Formula; Case; Functional; Remark; Result
bare, unpassivated NiSi(010) (space group No. 62, Pnma setting, b shortest); Cl atom (bonded to Si of the surface) of reacted SiHCl3 (split into Cl2HSi (on Ni and Si) and Cl (on Si)), coverage 0.89 per nm²; r2SCAN+rVV10; "the thin slab distorts; the surface is metastable, as it has a lower form; other products may be lower"; "adsorbate–substrate bond distance d(Cl–Si) 2.11 Å; height along the surface normal, measured from the adsorbate-free slab's topmost heavy atom 2.0 Å"
bare RuAl(110) surface; Cl atom (bonded to Si) of intact adsorbed SiMeCl3, coverage 1.00 per nm²; r2SCAN+rVV10; at best metastable, as a reacted form is lower; "bond length d(Cl-Si) 2.04 Å; height along the surface normal, measured from the adsorbate-free slab's topmost heavy atom 5.5 Å"
bare Ru(0001); "Cl atom (in Cl3Si; bonded to Si) of reacted SiCl4 (split into Cl3Si (on Ru) and Cl (on Ru)), coverage 0.99 per nm²"; r2SCAN+rVV10; other products may be lower; "bond length d(Cl-Si) 2.06 Å; height along the surface normal, measured from the adsorbate-free slab's topmost heavy atom 3.9 Å"
bare TiN(100) surface; "Cl atom (bonded to Si, and to Ti of the surface; one of 3 alike) of intact adsorbed SiHCl3, coverage 0.86 per nm²"; r2SCAN+rVV10; at best metastable, as a reacted form is lower; "bond length d(Cl-Si) 2.19 Å; adsorbate–substrate bond distance d(Cl–Ti) 2.67 Å; height along the surface normal, measured from the adsorbate-free slab's topmost heavy atom 2.6 Å"
bare NiAl(110) surface; "Cl atom (in CH3Cl2Si; bonded to Si; one of 2 alike) of reacted SiMeCl3 (split into CH3Cl2Si (on Ni) and Cl (on Al and Ni)), coverage 1.08 per nm²"; r2SCAN+rVV10; other products may be lower; "bond length d(Cl-Si) 2.15 Å; height along the surface normal, measured from the adsorbate-free slab's topmost heavy atom 2.8 Å"
bare Si(100), with buckled dimers (p(2×2)); Cl atom (bonded to Si of the surface) of reacted SiCl4 (split into Cl3Si (on Si) and Cl (on Si)), coverage 0.85 per nm²; r2SCAN+rVV10; other products may be lower; "adsorbate–substrate bond distance d(Cl–Si) 2.08 Å; height along the surface normal, measured from the adsorbate-free slab's topmost heavy atom 1.6 Å"
OH-terminated amorphous InGaZnO4 (6.9 OH nm⁻²); "Cl atom (bonded to Si; accepting 2 H bonds from O; one of 2 alike) of intact adsorbed Si2Cl6, coverage 0.86 per nm²"; r2SCAN+rVV10; "one small patch, and a learned potential made the glass; the surface is metastable, as it has a lower form; at best metastable, as a reacted form is lower; a bond of the surface opens"; "bond length d(Cl-Si) 2.22 Å; min. accepted H-bond length (H···A, donor O) 2.30 Å; height along the surface normal, measured from the adsorbate-free slab's topmost heavy atom 0.9 Å"
bare Mo(110) surface; "Cl atom (in Cl3Si; bonded to Si, and to Mo of the surface) of the adsorbed product of the step SiCl4 → SiCl3* + Cl*, coverage 0.89 per nm²"; r2SCAN+rVV10; the product may have lower forms; "bond length d(Cl-Si) 2.18 Å; adsorbate–substrate bond distance d(Cl–Mo) 2.63 Å; height along the surface normal, measured from the adsorbate-free slab's topmost heavy atom 2.7 Å"
(111) surface of iridium with 25% of its fcc hollows occupied by oxygen in a 2×2 superstructure; "Cl atom (in CH3Cl2Si; bonded to Si, and to Ir of the surface) of reacted SiMeCl3 (split into CH3Cl2Si (on Ir and O) and Cl (on Ir)), coverage 0.98 per nm²"; r2SCAN+rVV10; other products may be lower; "bond length d(Cl-Si) 2.16 Å; adsorbate–substrate bond distance d(Cl–Ir) 2.48 Å; height along the surface normal, measured from the adsorbate-free slab's topmost heavy atom 1.3 Å"
hydroxylated monoclinic HfO2 (-111) facet with 2.3 terminal OH and 2.3 μ-OH groups per nm²; "Cl atom (in C3H7Cl2Si; bonded to Si, and to Hf of the surface; one of 2 alike) of the adsorbed product of the step O-H* + Si(nPr)Cl3 → O-Si(nPr)Cl2* + HCl, coverage 0.76 per nm²"; r2SCAN+rVV10; the product may have lower forms; "bond length d(Cl-Si) 2.25 Å; adsorbate–substrate bond distance d(Cl–Hf) 2.66 Å; height along the surface normal, measured from the adsorbate-free slab's topmost heavy atom 0.8 Å"
amorphous SiO2 with 4.1 Si-CH3 per nm²; Cl atom (bonded to Si of the surface) of reacted BCl3 (split into CH3BCl2 (with CH3 from the slab, with no bond to the surface) and Cl (on Si)), coverage 0.69 per nm²; r2SCAN+rVV10; "one small patch, and a learned potential made the glass; other products may be lower"; "adsorbate–substrate bond distance d(Cl–Si) 2.04 Å; height along the surface normal, measured from the adsorbate-free slab's topmost heavy atom -0.6 Å"
AlN(0001) surface with 3/4 of the topmost Al atoms terminated by NH2 and the remaining 1/4 by NH3; "Cl atom (in Cl3Si; bonded to Si; one of 3 alike) of reacted SiCl4 (split into Cl3H2NSi (with NH2 from the slab, with no bond to the surface) and Cl (on Al)), coverage 1.00 per nm²"; r2SCAN+rVV10; "the slab has an unscreened polarization field; other products may be lower"; "bond length d(Cl-Si) 2.03 Å; height along the surface normal, measured from the adsorbate-free slab's topmost heavy atom 5.8 Å"
bare Cu(111) surface; "Cl atom (bonded to Si; one of 2 alike) of intact adsorbed SiH2Cl2, coverage 1.14 per nm²"; r2SCAN+rVV10; -; "bond length d(Cl-Si) 2.07 Å; height along the surface normal, measured from the adsorbate-free slab's topmost heavy atom 3.2 Å"
amorphous Al2O3 with 7.2 OH per nm²; "Cl atom (in a molecule with no bond to the surface; bonded to Si; accepting an H bond from O) of intact adsorbed SiMe3Cl, coverage 0.90 per nm²"; r2SCAN+rVV10; "one small patch, and a learned potential made the glass; the surface is metastable, as it has a lower form; at best metastable, as a reacted form is lower"; "bond length d(Cl-Si) 2.12 Å; hydrogen-bond distance to the H of the donor O–H group 2.36 Å; height along the surface normal, measured from the adsorbate-free slab's topmost heavy atom 0.8 Å"
distorted, bare (100) slab of cubic TaN; "Cl atom (in ClH2Si; bonded to Si, and to Ta of the surface) of reacted SiH2Cl2 (split into ClH2Si (on Ta) and Cl (on Ta)), coverage 0.65 per nm²"; r2SCAN+rVV10; "the thin slab distorts; the surface is metastable, as it has a lower form; other products may be lower"; "bond length d(Cl-Si) 2.25 Å; adsorbate–substrate bond distance d(Cl–Ta) 2.60 Å; height along the surface normal, measured from the adsorbate-free slab's topmost heavy atom 2.0 Å"
clean CoSi2(111) surface with Si–Co–Si trilayer termination; "Cl atom (bonded to Si of the surface; one of 2 alike) of reacted WCl5 (split into Cl2W (on Co and Si), 2 × Cl (on Si) and Cl (on Co and Si)), coverage 0.91 per nm²"; r2SCAN+rVV10; other products may be lower; "adsorbate–substrate bond distance d(Cl–Si) 2.08 Å; height along the surface normal, measured from the adsorbate-free slab's topmost heavy atom 2.0 Å"
(0001) face of beta-Si3N4 bearing 6.0 NH2 and 6.0 NH species per square nanometre; "Cl atom (in ClHSi; bonded to Si; accepting 2 H bonds from N) of the adsorbed product of the step N-H* + N-SiHCl2* → (N)2SiHCl* + HCl (earlier: SiHCl3 binds at N-H and loses Cl as HCl), coverage 0.67 per nm²"; r2SCAN+rVV10; the product may have lower forms; "bond length d(Cl-Si) 2.11 Å; min. accepted H-bond length (H···A, donor N) 2.52 Å; height along the surface normal, measured from the adsorbate-free slab's topmost heavy atom 1.8 Å"
bare GaAs(110) surface; "Cl atom (in ClH2Si; bonded to Si) of reacted SiH2Cl2 (split into ClH2Si (on As) and Cl (on Ga)), coverage 0.74 per nm²"; r2SCAN+rVV10; other products may be lower; "bond length d(Cl-Si) 2.08 Å; height along the surface normal, measured from the adsorbate-free slab's topmost heavy atom 1.6 Å"
gaseous hexachlorodisilane (Si2Cl6); "Cl atom (bonded to Si; one of 6 alike), isolated molecule"; r2SCAN+rVV10; -; bond length d(Cl-Si) 2.03 Å
bare Co(0001) surface; "Cl atom (in Cl2Si; bonded to Si) of reacted SiHCl3 (split into Cl2Si (on Co), H (on Co) and Cl (on Co)), coverage 1.19 per nm²"; r2SCAN+rVV10; other products may be lower; "bond length d(Cl-Si) 2.05 Å; height along the surface normal, measured from the adsorbate-free slab's topmost heavy atom 3.7 Å"
hydroxylated (-111) face of monoclinic-phase ZrO2 bearing 4.5 bridging OH groups per square nanometer; "Cl atom (in Cl3Si; bonded to Si, and to Zr of the surface; one of 2 alike) of the adsorbed product of the step O-H* + SiCl4 → O-SiCl3* + HCl, coverage 0.75 per nm²"; r2SCAN+rVV10; the product may have lower forms; "bond length d(Cl-Si) 2.08 Å; adsorbate–substrate bond distance d(Cl–Zr) 3.02 Å; height along the surface normal, measured from the adsorbate-free slab's topmost heavy atom 1.4 Å"